Simulation summary

When thermal ALD of TiSi2 on Si/Ti-terminated C54-TiSi2(131) (axes a < b < c) from Ti(N(CH3)2)2Cl2, then SiH3N(CH3)2 (doses: 10 Pa for 2 s then 100 Pa for 10 s, with 5 s purges) is calculated with a mean-field microkinetic model on optB88-vdW//rev-vdW-DF2 (worse than guessing on published processes) (remark: this model missed its lab check; growth from the precursor alone may be false; the model has no sink for the precursor's carbon, so any that stays limits growth; saturation is unsure, as dense layers rebuild the surface; no growth of TiSi2, with solid SiC favoured; that may be false, as this functional puts deposition too far uphill), the net Si growth per cycle (100 °C) is 0.00 atoms/nm² and the net Ti growth per cycle (100 °C) is 0.00 atoms/nm².